First-principles data

LAK + Landauer transport predicts that Ag at the Σ3 (112)[1-10] coherent twin boundary in bcc Mo (substituting for Mo, 2.74 solute atoms per nm²) (remark: the same calculation in r2SCAN missed its lab check on pure metals' clean boundaries; may not be converged) has a segregation-induced change in GB specific resistance of 0.173 fΩ m², a specific resistance of 0.849 fΩ m², an average probability of electron reflection of 49.5 % and an areal Landauer conductance of 0.5825 ×10¹⁵ S/m².
r2SCAN + Landauer transport gives Mn at the Σ = 9 (114)[1-10] symmetric tilt grain boundary in fcc Cu (substituting for Cu, 3.69 solute atoms per nm²) (remark: this method missed its lab check on pure metals' clean boundaries; a lower structure may exist; what a magnetic solute adds depends strongly on the functional; may not be converged) a segregation-induced change in GB specific resistance of 0.088 fΩ m², a specific resistance of 0.206 fΩ m², an average probability of electron reflection of 18.9 % and an areal Landauer conductance of 0.9189 ×10¹⁵ S/m².